DFT results

r²SCAN with semicore states predicts that an O atom (bonded to 2 In and 1 Ga at 1.86 to 2.16 Å) in low-density amorphous structure of InGaZnO₄ at 5.24 grams per cubic centimetre (pristine structure from quench run 6) (remark: such values missed their lab check; a learned potential made the glass) has a ¹⁷O quadrupole coupling C_Q (eQV_zz/h) of 4.26 MHz. r²SCAN with semicore states gives an O atom (bonded to 3 In at 2.03 to 2.13 Å) (the 2nd highest in coupling of 3 such) in In₂O₃ (amorphous) (pristine structure from quench run 4) (remark: such values missed their lab check; a learned potential made the glass) a ¹⁷O quadrupole coupling C_Q (eQV_zz/h) of 4.98 MHz. DFT-r2SCAN predicts that an O atom (bonded to 2 In and 2 Zn; 2.83 Å from the defect) at an O vacancy holding two H (charge 0; as two H on metals; the missing O was bonded to 2 In and 1 Zn; nearest metals Zn at 1.9 Å, In at 2.0 Å, In at 2.1 Å, In at 3.1 Å and In at 3.4 Å) in amorphous In-Zn oxide (In:Zn = 1:1) (remark: such values missed their lab check; a learned potential made the glass; includes a lasting rearrangement of the glass) has a ¹⁷O quadrupole coupling C_Q (eQV_zz/h) of 2.63 MHz and a ηQ of 0.53.